Calculated properties

SiS2 (silicon disulfide) (Pna2_1), (010) surface, 11.6 Å thin film / GGA-PBEsol / ionization energy 6.63 eV